Calculated properties

V<sub>2</sub>CSi (R-3m, no. 166) / DFT (LDA) / mean magnitude of the group velocity on the Fermi surface: 2.846 10⁵ m/s